Calculated properties

compound & case & theory & remark & result \\
\hline
α-quartz silicon dioxide & H_i-C_O associate, C1-symmetric defect with net charge -1 & RPBE at r2SCAN's lattice & - & carbon–hydrogen bond distance in the defect center 1.089 angstrom \\
hydroxylated monoclinic HfO2(-111) surface (2.3 terminal OH/nm², 2.3 bridging OH/nm²) & C atom (bonded to 3 H and Si; one of 3 alike) of intact adsorbed SiHMe3, 0.76 nm⁻² coverage & r2SCAN+rVV10 & - & C–H bond length 1.09 angstrom; C–Si bond length 1.86 angstrom; height z (z = 0 at the top heavy atom of the adsorbate-free surface) 3.0 angstrom \\
uncovered (0001) face of ruthenium & C atom (in C2H5; bonded to 2 H and C, and to 3 Ru of the surface) of the adsorbed product of the step ZnEt2 → ZnEt* + Et*, 0.99 nm⁻² coverage & r2SCAN+rVV10 & the product may have lower forms & C–H bond length 1.15 angstrom; C–C bond length 1.54 angstrom; shortest C–Ru bond length to the surface 2.17 angstrom; max. C-Ru bond length (adsorbate-substrate) 2.36 angstrom; height z (z = 0 at the top heavy atom of the adsorbate-free surface) 1.7 angstrom \\
hydroxylated α-Al2O3(0001), with 15.3 bridging OH per nm² & C atom (in C4H10AlO; bonded to H, O and 2 C) of the adsorbed product of the step O-H* + AlMe2(OiPr) → O-AlMe(OiPr)* + CH4, coverage 0.73 per nm² & r2SCAN+rVV10 & the product may have lower forms & C–H bond length 1.10 angstrom; C–O bond length 1.41 angstrom; C–C bond length 1.52 angstrom; height z (z = 0 at the top heavy atom of the adsorbate-free surface) 3.4 angstrom \\